Computed values

The (100) facet of orthorhombic NbTaN2 (Imm2) (7.2 Å film) was studied in PBEsol, where its surface formation energy equals 3.6 J/m2.
The (010) facet of orthorhombic TaTi (Cmmm) (13.7 Å film) was studied in RPBE (remark: doubtful: it includes the strain energy of another functional's geometry), where its surface formation energy equals 2.1 J/m2.
The (110) facet of tetragonal TaHfC2 (P4/mmm) (4.5 Å film) was studied in PET-OMAD-S (machine-learned potential), where its surface formation energy equals 1.8 J/m2.
The (001) facet of orthorhombic Sn4Pt (Ccce) (13.1 Å film) was studied in PBE, where its surface formation energy equals 0.6 J/m2.